Simulation summary

| formula | case | method | remark | result |
|---|---|---|---|---|
| bare (110) face of In0.5Ga0.5As | Cl atom (in Cl5Si2; bonded to Si; one of 5 alike) of reacted Si2Cl6 (split into Cl5Si2 (on As) and Cl (on Ga)), coverage = 0.69/nm2 | r²SCAN ΔSCF on r²SCAN+rVV10 geometries | not checked against measurements; the alloy is an ordered stand-in; other products may be lower | Cl 2p3/2 binding energy shift relative to Cl bonded to Si in gas-phase Si2Cl6 -1.30 eV; Cl 2p3/2 CLS in the initial-state approximation, relative to Cl bonded to Si in isolated Si2Cl6 molecules -0.01 eV; final-state effect on the Cl 2p3/2 core-electron binding energy shift from Cl bonded to Si in gaseous Si2Cl6 -1.29 eV |
| bare monoclinic ZrO2(-111) | Cl atom (bonded to Cl, and to Zr of the surface) of intact adsorbed Cl2, coverage 0.75 per nm² | HSE06 ΔSCF on r²SCAN+rVV10 geometries | not checked against measurements; at best metastable, as a reacted form is lower; less sure, as electrons probably drifted into a level that the hole pulls down | ΔBE(Cl 2p3/2) vs. Cl bonded to Cl in Cl2(g) -1.42 eV |
| W(110) (clean surface) | Cl atom (bonded to Zr, and to 3 W of the surface) of intact adsorbed ZrCl4, coverage = 0.88/nm2 | RPBE ΔSCF on r²SCAN+rVV10 geometries | not checked against measurements; partly dissociated, with a bond stretched by over 18% | Cl 2p3/2 BE shift (after adding the work function of the surface without adsorbates, reference: Cl attached to Zr in ZrCl4 vapor) -1.53 eV |
| Ir(111) surface with a 1/4 ML (2×2) oxygen overlayer in fcc hollow sites | Cl atom (bonded to P; one of 3 alike) of intact adsorbed PCl3, coverage = 0.98/nm2 | RPBE ΔSCF on r²SCAN+rVV10 geometries | not checked against measurements; at best metastable, as a reacted form is lower | Cl 2p3/2 BE shift (after adding the work function of the surface without adsorbates, reference: Cl attached to P in PCl3 vapor) -1.73 eV |
| bare Si(111), with adatoms and rest atoms (2×2) | Cl atom (bonded to Si of the surface) of reacted HCl (split into Cl (on Si) and H (on Si)), coverage 0.65 per nm² | PBEsol ΔSCF on r²SCAN+rVV10 geometries | not checked against measurements; the real surface's full reconstruction is left out; other products may be lower | Cl 2p3/2 binding energy shift relative to Cl bonded to H in gas-phase HCl -3.64 eV |
| Cu(111) (clean surface) | Cl atom (bonded to 3 Cu of the surface) of the adsorbed product of the step TaCl5 → TaCl4* + Cl*, coverage = 1.14/nm2 | PBEsol ΔSCF on r²SCAN+rVV10 geometries | not checked against measurements; the product may have lower forms | ΔEB(Cl 2p3/2) + Φ(adsorbate-free surface), relative to the average over 5 Cl bonded to Ta in gaseous TaCl5 -2.67 eV |
| bare (10-10) face of AlN | Cl atom (bonded to Si; one of 4 alike) of intact adsorbed Si2Cl6, coverage = 1.08/nm2 | HSE06 ΔSCF on r²SCAN+rVV10 geometries | not checked against measurements; at best metastable, as a reacted form is lower | Cl 2p3/2 binding energy shift relative to Cl bonded to Si in gas-phase Si2Cl6 -0.50 eV |
| bare β-Ga2O3(010) | Cl atom (in BCl2; bonded to B) of reacted BCl3 (split into BCl2 (on Ga and O) and Cl (on Ga)), coverage 0.73 per nm² | PBEsol ΔSCF on r²SCAN+rVV10 geometries | not checked against measurements; the surface is metastable, as it has a lower form; other products may be lower | Cl 2p3/2 binding energy shift relative to Cl bonded to B in gas-phase BCl3 -1.60 eV |
| anatase TiO2(001) hydroxylated to 4.7 terminal OH groups/nm² | Cl atom (bonded to Si, and to Ti of the surface; one of 2 alike) of intact adsorbed SiCl4, coverage = 0.78/nm2 | HSE06 ΔSCF on r²SCAN+rVV10 geometries | not checked against measurements; the real surface's full reconstruction is left out | Cl 2p3/2 binding energy shift relative to Cl bonded to Si in gas-phase SiCl4 -1.94 eV |
| bare (10-10) face of GaN | Cl atom (bonded to Si, and to Ga of the surface) of intact adsorbed SiMe3Cl, coverage = 1.01/nm2 | r²SCAN ΔSCF on r²SCAN+rVV10 geometries | not checked against measurements; at best metastable, as a reacted form is lower | Cl 2p3/2 core-electron binding energy (CEBE) shift referenced to Cl attached to Si in an isolated Si(CH3)3Cl molecule 0.09 eV; initial-state part of the Cl 2p3/2 shift (relative to Cl bonded to Si in gaseous SiMe3Cl) 1.80 eV; final-state (screening) part of the Cl 2p3/2 shift (relative to Cl bonded to Si in gaseous SiMe3Cl) -1.71 eV |
| bare (001) surface of monoclinic HfO2 | Cl atom (bonded to 2 Hf of the surface) of reacted TaCl5 (split into Cl4Ta (on Hf and O) and Cl (on Hf)), coverage = 0.95/nm2 | HSE06 ΔSCF on r²SCAN+rVV10 geometries | not checked against measurements; the surface is metastable, as it has a lower form; other products may be lower | Cl 2p3/2 core-level shift vs. the mean of the 5 Cl atoms bonded to Ta in gas-phase TaCl5 -1.64 eV |
| adsorbate-free In2O3(111) in the bixbyite structure | Cl atom (bonded to Hf; one of 3 alike) of intact adsorbed HfCl4, coverage = 0.56/nm2 | r²SCAN ΔSCF on r²SCAN+rVV10 geometries | not checked against measurements; partly dissociated, with a bond stretched by over 18%; at best metastable, as a reacted form is lower | Cl 2p3/2 binding energy shift relative to Cl bonded to Hf in gas-phase HfCl4 -2.32 eV; Cl 2p3/2 CLS in the initial-state approximation, relative to Cl bonded to Hf in isolated HfCl4 molecules -1.31 eV; final-state effect on the Cl 2p3/2 core-electron binding energy shift from Cl bonded to Hf in gaseous HfCl4 -1.01 eV |
| Pt(111) (clean surface) | Cl atom (bonded to Hf, and to Pt of the surface; one of 3 alike) of intact adsorbed HfCl4, coverage = 0.94/nm2 | PBEsol ΔSCF on r²SCAN+rVV10 geometries | not checked against measurements | Cl 2p3/2 BE shift (after adding the work function of the surface without adsorbates, reference: Cl attached to Hf in HfCl4 vapor) -2.21 eV |
| bare (10-10) facet of hexagonal wurtzite ZnO | Cl atom (bonded to 2 Zn of the surface) of reacted SiMe3Cl (split into C3H9Si (on O) and Cl (on Zn)), coverage = 0.75/nm2 | r²SCAN ΔSCF on r²SCAN+rVV10 geometries | not checked against measurements; other products may be lower | Cl 2p3/2 core-electron binding energy (CEBE) shift referenced to Cl attached to Si in an isolated Si(CH3)3Cl molecule -1.60 eV; initial-state part of the Cl 2p3/2 shift (relative to Cl bonded to Si in gaseous SiMe3Cl) 0.13 eV; final-state (screening) part of the Cl 2p3/2 shift (relative to Cl bonded to Si in gaseous SiMe3Cl) -1.73 eV |
| Rh(111) (clean surface) | Cl atom (bonded to Nb, and to 2 Rh of the surface; one of 2 alike) of intact adsorbed NbCl5, coverage = 1.01/nm2 | RPBE ΔSCF on r²SCAN+rVV10 geometries | not checked against measurements; at best metastable, as a reacted form is lower | ΔEB(Cl 2p3/2) + Φ(adsorbate-free surface), relative to the average over 5 Cl bonded to Nb in gaseous NbCl5 -2.10 eV |
| hydroxylated MgO(111), with 13.1 bridging OH per nm² | Cl atom (bonded to Zr; accepting an H bond from O; one of 4 alike) of intact adsorbed ZrCl4, coverage 1.09 per nm² | r²SCAN ΔSCF on r²SCAN+rVV10 geometries | not checked against measurements | Cl 2p3/2 binding energy shift relative to Cl bonded to Zr in gas-phase ZrCl4 -5.35 eV; Cl 2p3/2 CLS in the initial-state approximation, relative to Cl bonded to Zr in isolated ZrCl4 molecules -4.45 eV; final-state effect on the Cl 2p3/2 core-electron binding energy shift from Cl bonded to Zr in gaseous ZrCl4 -0.90 eV |